Task: estimate the MACE-MPA-0+D3(BJ) (machine-learned potential) result for ScGa2AlO6 (C2/m) (remark: doubtful: the cell is unstable against strain in DFT).
Answer: arithmetic mean of the Voigt and Reuss shear moduli 79.58 GPa, E_Hill 208.4 GPa, VRH Poisson's ratio 0.310, isotropic aggregate VP 7.603 km/s, transverse acoustic velocity vT in polycrystalline form 3.993 km/s and θD^el 612.5 K

Q: What does r2SCAN+SOC give for Pt2Cu5Ni intermetallic (I4/mmm, #139) (+2% biaxial strain in the (100) plane, other dimensions held)?
A: The energy difference ΔE with respect to the unstrained lattice is 12.71 meV/atom and the mean in-plane normal stress in the tension-positive convention is 7.947 GPa.

Q: What does SevenNet-l3i5 (machine-learned potential) give for Ti4GaC2Se (P-6m2, #187)?
A: The arithmetic mean of the Voigt and Reuss shear moduli is 75.36 GPa, the E_Hill is 191.8 GPa, the elastic stiffness constant C11 is 245.1 GPa, the elastic stiffness constant C12 is 93.13 GPa, the elastic stiffness constant C13 is 87.86 GPa and the elastic stiffness constant C33 is 235.2 GPa.

Q: What does DFT (r2SCAN) give for Sr3GaPO3 (P63/mmc, #194)?
A: The volume is 22.1 A^3/atom.

Q: What does MACE-MPA-0 (machine-learned potential) give for Mn2N (dimanganese nitride) (P63/mmc, #194) (+1.2% biaxial strain in the (0001) plane) (remark: without LO-TO splitting)?
A: The highest phonon wavenumber at q = 0 (without LO–TO splitting) is 400 1/cm.

Q: What does DFT (PBEsol) give for the zinc scandium tin nitride ZnSc2SnN4 (I-4, #82)?
A: The volume is 13.8 A^3/atom.

Q: What does DFT (PBEsol) give for the sodium rubidium bismuth oxide NaRbBi2O4 (C2, #5)?
A: The static εr is 11.2.

Task: estimate the DFT (PBEsol) result for Cu3VS2Te2 (Cmm2, #35).
Answer: hole effective mass mh* harmonically averaged over directions 0.400 m0, arithmetic mean of the Voigt and Reuss shear moduli 25.00 GPa, E_Hill 63.04 GPa, VRH Poisson's ratio 0.261 and isotropic aggregate VP 3.779 km/s

Task: estimate the DFT (PBEsol) result for the aluminum scandium indium nitride AlSc4InN6 (P3m1, #156).
Answer: me* 0.33 m0

Task: estimate the MACE-MPA-0 (machine-learned potential) result for the magnesium palladium copper germanide MgPdCuGe (F-43m, #216).
Answer: volume 15.2 A^3/atom

Task: estimate the DFT (r2SCAN) result for the calcium cadmium gallium nitride CaCd2Ga2N4 (Cm, #8) (on the lattice of CaMg2Ga2N4) (remark: without LO-TO splitting).
Answer: highest phonon wavenumber at q = 0 (without LO–TO splitting) 798 1/cm

Task: estimate the SevenNet-l3i5 (machine-learned potential) result for the rubidium cadmium indium bromide RbCdInBr6 (P312, #149).
Answer: softest optical mode frequency at q = 0 (negative if unstable) 33.96 1/cm

Task: estimate the r2SCAN+D4+SOC result for BiSbSe2Te (Cm).
Answer: volume 30.1 A^3/atom

Task: estimate the SevenNet-0+D3(BJ) (machine-learned potential) result for BaMgPO4F (C2/c, #15).
Answer: softest optical mode frequency at q = 0 (negative if unstable) 35.49 1/cm

Task: estimate the DFT (PBEsol) result for CuTlSe2 (I-42d).
Answer: elastic stiffness constant C44 27.37 GPa, frequency of the highest optical mode at Γ in the computed cell 203.2 1/cm, VRH Poisson's ratio 0.349, isotropic aggregate VP 3.408 km/s, transverse acoustic velocity vT in polycrystalline form 1.641 km/s and θD^el 187.4 K

Task: estimate the DFT (r2SCAN) result for Ta2Cu intermetallic (Fmmm, #69) (remark: without LO-TO splitting).
Answer: highest phonon wavenumber at q = 0 (without LO–TO splitting) 207 1/cm

Task: estimate the EAM (force field) result for ZrTaWMo intermetallic (Pm, #6).
Answer: bulk modulus 209 GPa

Q: What does WC give for ZrIr2Zn intermetallic (P4/mmm, #123) (+1.5% biaxial strain in the (110) plane, other dimensions held)?
A: The density of states N(E) averaged over approximately EF ± 0.2 eV is 0.238 states/eV per atom and the mean carrier speed at the Fermi energy is 5.596 10⁵ m/s.

Q: What does LAK give for WAl2Cu intermetallic (P4/mmm, #123) (on the lattice of WPt2Cu) (remark: doubtful)?
A: The mean carrier speed at the Fermi energy is 5.480 10⁵ m/s.

Task: estimate the optB88-vdW result for the cesium calcium phosphide CsCaP (P4/nmm, #129).
Answer: softest optical mode frequency at q = 0 (negative if unstable) 54.06 1/cm

Task: estimate the evGW0@r2SCAN result for Cd3HgS3Te (Pmm2, #25).
Answer: calculated minimum direct energy gap 0.947 eV

Q: What does DFT (LDA) give for the strontium calcium oxide SrCa5O6 (C2/m, #12) (-1.5% biaxial strain in the (001) plane)?
A: The calculated minimum direct energy gap is 3.578 eV.

Task: estimate the hybrid DFT (HSE06) result for fluorite-type nickel disilicide (-2.25% biaxial strain in the (110) plane).
Answer: softest optical mode frequency at q = 0 (negative if unstable) 303.7 1/cm

Q: What does MACE-MPA-0 (machine-learned potential) give for the silver gallium iodide AgGaI4 (I-4, #82)?
A: The softest optical mode frequency at q = 0 (negative if unstable) is 23.68 1/cm.